Calculated properties

Formula & Symmetry & Case & Method & Remark & Result \\
\hline
A-La$_2$O$_3$ & - & N–N defect pair (NO–NO), charge +2, at a 6-fold site of O and a 4-fold site of O, Cs symmetry, atom: the other of the defect's two N, with 1 N and 6 La as neighbours & r²SCAN & - & ω$_E$ (stiffest axis, all other atoms clamped) 1066 cm⁻¹; Einstein-oscillator wavenumber ν̃_E for one atom vibrating along its second-stiffest axis in an otherwise rigid lattice 304 cm⁻¹; Einstein wavenumber along the softest principal axis (all other atoms fixed) 226 cm⁻¹ \\
wurtzite GaN & P63mc & As on N's site next to Be on Ga's site, charge 0, Cs symmetry, atom: the defect's Be, with 3 N and 1 As as neighbours & r²SCAN & - & ω$_E$ (stiffest axis, all other atoms clamped) 601 cm⁻¹; Einstein-oscillator wavenumber ν̃_E for one atom vibrating along its second-stiffest axis in an otherwise rigid lattice 591 cm⁻¹; Einstein wavenumber along the softest principal axis (all other atoms fixed) 572 cm⁻¹ \\
monoclinic Ga$_2$O$_3$ & - & Cl replacing O (ClO), charge +1, at a 3-fold site of O, Cs symmetry, atom: the defect's Cl, with 3 Ga and 2 O as neighbours & HSE06 at r2SCAN's lattice & - & ω$_E$ (stiffest axis, all other atoms clamped) 340 cm⁻¹ \\
cubic diamond (C) & - & S–S defect pair (SC–SC), charge -1, Cs symmetry, atom: the defect's S, with 6 C and 1 S as neighbours & r²SCAN & - & ω$_E$ (stiffest axis, all other atoms clamped) 781 cm⁻¹; Einstein-oscillator wavenumber ν̃_E for one atom vibrating along its second-stiffest axis in an otherwise rigid lattice 605 cm⁻¹; Einstein wavenumber along the softest principal axis (all other atoms fixed) 505 cm⁻¹ \\
hexagonal BN & - & Be–N defect pair (BeB–NB), at the measured lattice, charge +1, Cs symmetry, atom: the defect's N, with 3 N as neighbours & HSE06 & - & ω$_E$ (stiffest axis, all other atoms clamped) 1212 cm⁻¹ \\
ordered Hf$_{0.5}$Zr$_{0.5}$O$_2$ & Pc & Si–vacancy defect pair (SiHf–VO), polar orthorhombic phase, Hf and Zr in alternate (001) planes, charge -2, at a 3-fold site of O, C1 symmetry, atom: the defect's Si, with 2 O, 1 Zr and 1 Hf as neighbours & HSE06 at r2SCAN's lattice & - & ω$_E$ (stiffest axis, all other atoms clamped) 475 cm⁻¹ \\
4H-SiC & - & Sc–F defect pair ($\mathrm{Sc_{Si}}$–$\mathrm{F_{i}}$), 4H polytype, charge 0, C1 symmetry, atom: the defect's F, with 1 C and 1 Sc as neighbours & r²SCAN & - & ω$_E$ (stiffest axis, all other atoms clamped) 847 cm⁻¹; Einstein-oscillator wavenumber ν̃_E for one atom vibrating along its second-stiffest axis in an otherwise rigid lattice 166 cm⁻¹; Einstein wavenumber along the softest principal axis (all other atoms fixed) 131 cm⁻¹ \\
anatase (TiO$_2$) & - & Mg–H defect pair ($\mathrm{Mg_{Ti}}$–$\mathrm{H_{i}}$), charge -1, C1 but nearly Cs symmetry, atom: the defect's H, with 1 O as neighbours & r²SCAN & - & ω$_E$ (stiffest axis, all other atoms clamped) 3515 cm⁻¹; Einstein-oscillator wavenumber ν̃_E for one atom vibrating along its second-stiffest axis in an otherwise rigid lattice 930 cm⁻¹; Einstein wavenumber along the softest principal axis (all other atoms fixed) 671 cm⁻¹ \\
c-BAs & - & Be–H defect pair ($\mathrm{Be_{B}}$–$\mathrm{H_{i}}$), charge 0, Cs symmetry, atom: the defect's H, with 1 Be and 1 As as neighbours & r²SCAN & - & ω$_E$ (stiffest axis, all other atoms clamped) 1811 cm⁻¹; Einstein-oscillator wavenumber ν̃_E for one atom vibrating along its second-stiffest axis in an otherwise rigid lattice 1176 cm⁻¹; Einstein wavenumber along the softest principal axis (all other atoms fixed) 533 cm⁻¹ \\
cubic Sc$_2$O$_3$ & Ia$\bar{3}$ & N–vacancy defect pair (NO–VO), charge -1, C1 symmetry, atom: the defect's N, with 4 Sc as neighbours & r²SCAN & - & ω$_E$ (stiffest axis, all other atoms clamped) 642 cm⁻¹; Einstein-oscillator wavenumber ν̃_E for one atom vibrating along its second-stiffest axis in an otherwise rigid lattice 529 cm⁻¹; Einstein wavenumber along the softest principal axis (all other atoms fixed) 482 cm⁻¹ \\
diamond-cubic Ge & Fd-3m & S on Ge's site next to interstitial O, at the measured lattice, charge +2, Cs symmetry, atom: the defect's S, with 4 Ge and 1 O as neighbours & r²SCAN & - & ω$_E$ (stiffest axis, all other atoms clamped) 291 cm⁻¹; Einstein-oscillator wavenumber ν̃_E for one atom vibrating along its second-stiffest axis in an otherwise rigid lattice 215 cm⁻¹; Einstein wavenumber along the softest principal axis (all other atoms fixed) 204 cm⁻¹ \\
wurtzite AlN & P6$_3$mc & Be–C defect pair (BeAl–CN), charge +4, C1 symmetry, atom: the defect's C, with 2 N, 1 Be and 1 Al as neighbours & r²SCAN & - & ω$_E$ (stiffest axis, all other atoms clamped) 963 cm⁻¹; Einstein-oscillator wavenumber ν̃_E for one atom vibrating along its second-stiffest axis in an otherwise rigid lattice 854 cm⁻¹; Einstein wavenumber along the softest principal axis (all other atoms fixed) 532 cm⁻¹ \\
InGaZnO$_4$ & P2/m & S replacing O (SO), Ga and Zn ordered in rows, charge 0, Cs symmetry, atom: the defect's S, with 1 Ga and 3 In as neighbours & HSE06 at r2SCAN's lattice & the structure may be metastable in r2SCAN & ω$_E$ (stiffest axis, all other atoms clamped) 447 cm⁻¹ \\
θ-Al$_2$O$_3$ & - & Ga–H defect pair ($\mathrm{Ga_{Al}}$–$\mathrm{H_{i}}$), charge +1, C1 symmetry, atom: the defect's H, with 2 O as neighbours & r²SCAN & - & ω$_E$ (stiffest axis, all other atoms clamped) 1677 cm⁻¹; Einstein-oscillator wavenumber ν̃_E for one atom vibrating along its second-stiffest axis in an otherwise rigid lattice 1407 cm⁻¹; Einstein wavenumber along the softest principal axis (all other atoms fixed) 1397 cm⁻¹ \\
rutile GeO$_2$ & P4$_2$/mnm & Sb–Si defect pair (SbGe–SiGe), charge +1, C2v symmetry, atom: the defect's Si, with 6 O as neighbours & r²SCAN & - & ω$_E$ (stiffest axis, all other atoms clamped) 594 cm⁻¹; Einstein-oscillator wavenumber ν̃_E for one atom vibrating along its second-stiffest axis in an otherwise rigid lattice 496 cm⁻¹; Einstein wavenumber along the softest principal axis (all other atoms fixed) 389 cm⁻¹ \\
Si-I & - & Au–Li defect pair ($\mathrm{Au_{Si}}$–$\mathrm{Li_{i}}$), charge -2, C3v symmetry, atom: the defect's Li, with 1 Au and 9 Si as neighbours & HSE06 at r2SCAN's lattice & - & highest local vibrational mode (LVM) frequency with only this atom allowed to move (64-site supercell, single-k-point sampling) 478 cm⁻¹ \\